Calculated properties

GGA-PBE run on CdSiCS (P3m1, no. 156), -1.5% [0001] uniaxial strain, lateral dimensions fixed finished: hole effective mass (harmonic mean over directions) = 0.476 mₑ, strain energy per atom = 3.492 meV per atom, longitudinal stress in uniaxial tension (+) or compression (−) = -4.720 GPa